Calculated properties

HSE06 predicts that SrRh$_2$As$_2$ (I4/mmm) (ε = +3.6% along [001], all other strain components zero) has a mean density of states in a window of roughly ±0.2 eV centred on E$_F$ of 0.369 states/eV per atom, a strain energy E$_s$ of 7.417 meV atom⁻¹ and an applied uniaxial stress (σ > 0 for tension) of 3.285 GPa.
SG4 gives NbCu$_3$ (P4/mmm) a mean density of states in a window of roughly ±0.2 eV centred on E$_F$ of 0.535 states/eV per atom and a mean magnitude of the group velocity on the Fermi surface of 5.219 10⁵ m/s.
GGA-PBEsol gives V$_4$Au$_2$CN (P-3m1) a C33 of 363.8 GPa, a C44 of 82.93 GPa, a Hill-averaged Poisson ratio of 0.304, a longitudinal acoustic velocity (polycrystalline average) of 5.715 km s⁻¹, a transverse sound velocity v$_t$ of the polycrystalline aggregate of 3.034 km s⁻¹ and a θ$_D$ from the mean sound velocity of 440.7 K.
GGA-PBEsol predicts that YLu3Zr2P6 (Amm2) (+1.5% biaxial strain in the (010) plane) has a frequency of the lowest Γ-point optical mode (negative values denote imaginary frequencies) of 78.17 1/cm.